Simulation summary

Rb2NaInF6 (P-3m1); PBE0; E_f: -2.8 eV per atom
TaTi₃C₄ (No. 139); DFT (PBE); volume: 10 Å3/atom
Sn₃Al₃Yb₂ (No. 71); r2SCAN meta-GGA; E_f: -0.3 eV per atom
NbNi8Te2 (P-3); r2SCAN+rVV10; E_f: 0.0 eV per atom
hexagonal WC (No. 187); DFT (PBE); magnetic moment: 0.0 μB per atom
BiLaBa₂O₆ (No. 148); HSE06+D3; calculated E_g: 3.9 eV; vs experiment: BiLaBa2O6 (phase not stated): optical gap 1.77 eV (powder, diffuse reflectance)
Ga₂Zn₂BaN₄ (No. 8); r2SCANh; magnetic moment: 0.0 μB per atom
HgSrAsF (No. 129); r2SCAN meta-GGA; volume: 21 Å3/atom